Calculated properties

Within HSEsol, a neutral Ga antisite on the Ni site (Ga_Ni) in GaNiZr4 [I422, tetragonal] (simulation box of 24 atoms) is found to have an average DOS within approximately ±0.4 eV of the Fermi level of 0.845 states/eV per atom.
Within r²SCAN+rVV10, Fe4Co5 [I4/mmm] is found to have an average DOS within approximately ±0.2 eV of the Fermi level of 0.596 states/eV per atom, a spin polarization near EF of -57.23 % and a maximum atom-resolved spin moment of 2.949 μ_B.
Within r²SCAN+SOC, substitutional Pb on the Si site (Pb_Si) (site 2 of 9) in ordered Ge0.5Si4.5C [Pmm2, orthorhombic] (1/36 substitution) is found to have an average DOS within approximately ±0.4 eV of the Fermi level of 0.056 states/eV per atom.
Within PBEsol, Hf2Mg2Pt3 [R-3m, rhombohedral] (remark: without LO-TO splitting) is found to have a highest optical phonon frequency at Γ of 287 cm-1.
Within PBEsol, Al2CaRh2(100) [P4/nmm, tetragonal] (8.5 Å thick film) (remark: doubtful) is found to have an average DOS within approximately ±0.2 eV of the Fermi level of 0.454 states/eV per atom.
Within PBEsol, Cu4Sn2Sr [I4/mcm, tetragonal] is found to have an average DOS within approximately ±0.4 eV of the Fermi level of 0.296 states/eV per atom.
The (101) surface of Co4Pt5Ni4 [I4/m] (10.2 Å film) was studied in PBEsol, where its net magnetization equals 0.94 Bohr magnetons per atom.
Within HSE06, the (001) surface of ZrNbO4 [C2/m] (12.8 Å film) (remark: doubtful: a missing or small moment may come from starting with too little spin, or none) is found to have a calculated band-gap energy of 0.00 eV.
Substitutional Sn on the Sb site (Sn_Sb) (site 7 of 8) in ordered In0.75Al0.25Sb [Cm, monoclinic] (1/16 substitution) was studied in r²SCAN+SOC (remark: doubtful: it includes the strain energy of another functional's geometry), where its substitutional energy equals 0.89 eV.
Ba2S3SeTe2 [Amm2, orthorhombic] was studied in r²SCAN, where its cell volume per atom equals 29.4 Å³ per atom.
Ca2MgTeS2 [Immm] was studied in r²SCAN, where its lowest photon energy hν with α ≥ 10 μm⁻¹ equals 3.538 eV, its optical reflectance for 589 nm light equals 18.97 %, its index of refraction at 589 nm equals 2.543, its k (589 nm) equals 0.000, its index of refraction at 193 nm equals 2.455 and its k (193 nm) equals 1.918.
PbSSnTe(010) [Cm, monoclinic] (8.6 Å thick film) was studied in HISS (remark: doubtful: it includes the strain energy of another functional's geometry), where its γ_surf equals 0.18 J m-2.